* LiBiO3 in R-3c: HSE06@PBE computed E_g 1.51 eV; vs measured: LiBiO3 (Pccn): optical gap = 1.63 eV (diffuse reflectance)